First-principles data

r²SCAN+D3(BJ) predicts that HgPtCl6 [No. 12] has a lowest zone-centre optic mode frequency (negative when imaginary) of 47.58 cm^-1.
GFN1-xTB (tight binding) gives Nb11Os [No. 71] a lowest zone-centre optic mode frequency (negative when imaginary) of 76.73 cm^-1.